## NH$_{2}$/NH-terminated amorphous Si$_{3}$N$_{4}$ (4.3 NH$_{2}$/nm², 4.3 NH/nm²), reaction N-H* + MoOF4 → N-MoOF3* + HF at a full inhibitor layer of acetylacetone (enol) (bound by Hacac + NH2* → C5H7O2* + NH3; 3.4 per nm²), less one molecule per cell,, 1.16 nm² cell
r2SCAN+rVV10 results
remark: one patch of a glass that a learned potential made; the slab has a lower form
Bader net atomic charge of the reacting N at the saddle point: -1.67 e
Bader net atomic charge of the reacting H at the saddle point: 0.65 e
Bader net atomic charge of the reacting Mo at the saddle point: 2.91 e
Bader net atomic charge of the reacting F at the saddle point: -0.76 e